Formula & Case & Functional & Magnetic moment [μB per atom] \\
\hline
monoclinic Cr3Se4 & (110) surface, 3.5-Å-thick slab & DFT (PBE) & 1.43 \\